Q: What does vdW-DF2 give for Pt9TiZr2 [No. 164] (remark: doubtful: it includes the strain energy of another functional's geometry)?
A: The ΔE_mix vs. Pm-3m TiPt3 and Pm-3m ZrPt3 is 3.435 meV/atom.